First-principles data

formula, system, functional, remark, "log10 of the first-order rate constant for reaction of the adsorbed species, in s⁻¹, at 250 °C"
bare copper(110), "reaction Ru(EtCp)2 → Ru(EtCp)* + EtCp* (Ru(EtCp)2 = bis(ethylcyclopentadienyl)ruthenium), cell footprint 1.08 nm², gas pressure set to 10 Pa", transition-state theory on rev-vdW-DF2//r2SCAN+rVV10, this method missed its lab check on sticking probabilities; crowded by its periodic images; the saddle covers only part of the step; with estimated vibrations, 1.9
bare W(110), "reaction [C4H9S]* + Zr(NMe2)4 → NMe2* + [C4H9S]Zr(NMe2)3 (Zr(NMe2)4 = tetrakis(dimethylamido)zirconium) at a full inhibitor layer of butanethiol (bound by BuSH → C4H9S* + ½ H2; 6.1 per nm²), less one molecule per cell,, 1.48 nm² cell, gas at 10 Pa", transition-state theory on optB88-vdW//r2SCAN+rVV10, "not checked against measurements; from a constrained structure, not a true saddle; the reference layer relaxed to a lower form; with estimated vibrations", -44.3
amorphous HfO2 with 6.7 OH per nm², "reaction GaCl3 → GaCl2* + Cl* at a full inhibitor layer of (dimethylamino)trimethylsilane (bound by SiMe3(NMe2) + H* → SiC3H9* + C2H7N; 2.5 per nm²), 1.19 nm² cell, gas at 10 Pa", transition-state theory on HSE06-D3(BJ)//r2SCAN+rVV10, not checked against measurements; one patch of a glass that a learned potential made; with estimated vibrations, 0.0
amorphous SiO2 surface with an OH density of 4.1 nm⁻², "reaction O-[C3H9Si]* + Y(MeCp)3 → O-Y(MeCp)2* + [C3H9Si]MeCp (Y(MeCp)3 = tris(methylcyclopentadienyl)yttrium) at a full inhibitor layer of (dimethylamino)trimethylsilane (bound by SiMe3(NMe2) + H* → SiC3H9* + C2H7N; 2.8 per nm²), less one molecule per cell,, cell footprint 1.45 nm², gas pressure set to 10 Pa", transition-state theory on ωB97M-V//r2SCAN+rVV10, "not checked against measurements; a higher saddle may lie on the way; from a constrained structure, not a true saddle; one patch of a glass that a learned potential made; the slab has a lower form; with estimated vibrations", -21.9
bare ruthenium(0001), "reaction [C2H5O]* + Ru(EtCp)(dmpd) → dmpd* + [C2H5O]Ru(EtCp) (Ru(EtCp)(dmpd) = (2,4-dimethylpentadienyl)(ethylcyclopentadienyl)ruthenium) at a full inhibitor layer of ethanol (bound by EtOH → C2H5O* + ½ H2; 5.7 per nm²), less one molecule per cell,, cell footprint 1.57 nm², gas pressure set to 10 Pa", transition-state theory on optB88-vdW//r2SCAN+rVV10, "not checked against measurements; from a constrained structure, not a true saddle; with estimated vibrations", -17.2